Calculated properties

Crystal  Symmetry  Functional  Result
Ga3 Hf1 Rh6 Zr2  Immm  r2SCAN meta-GGA  mean bond length at the Zr site for 12-fold coordination 2.819 angstrom
Hf2 Sc1 Zr2  C2/m  r2SCAN meta-GGA  mean bond length at the Zr site for 12-fold coordination 3.198 angstrom; mean bond length at the Hf site for 12-fold coordination 3.188 angstrom